Simulation summary

We ran r2SCAN, from the optical spectrum on CsCu2S2 (cesium copper sulfide) (I4/mmm) (wavelength: 1400, thickness: 10) and found that its plasma energy of the free electrons is 2.39 eV. We ran HSE06 hybrid DFT on YAgCr2O8 (yttrium silver chromium oxide) (I-4) and found that its calculated band gap is 2.47 eV.